Calculated properties

Calculations on an O atom (neighbours Ga at 1.86 Å (which has 4 O), Ga at 1.92 Å (5 O), Zn at 2.20 Å (5 O), In at 2.22 Å (6 O)) in amorphous InGaZnO4 (defect-free, quenched sample 3) with r²SCAN ΔSCF (remark: not checked against measurements; a learned potential made the glass) yield an O 1s chemical shift in binding energy, referenced to the average of all O sites in the defect-free film of 0.37 eV.